| Compound | Symmetry | System | Functional | Mean free path above which phonons carry half of the heat at 300 K (Boltzmann transport equation, machine-learned potential, altered mass for one element) [nm] | Orientationally averaged lattice thermal conductivity κ_lat with boundary scattering in 20 nm grains and one element's mass modified (ML potential, BTE, T = 300 K) [W/m·K] |
|---|---|---|---|---|---|
| GeSb2Te4 | R-3m | temperature: 300, grain: 20, mass of: Ge, mass: 24.3 | Boltzmann equation in PET-MAD, on a structure that the potential relaxed and DFT didn't, with Ge's mass set to 24.3 | 18.2 | 0.84 |